Computed values

crystal & symmetry & method & remark & top optical phonon [cm-1] \\
\hline
NbTi2Si6 & C222 & MACE-MPA-0 (machine-learned potential) & without LO-TO splitting & 397 \\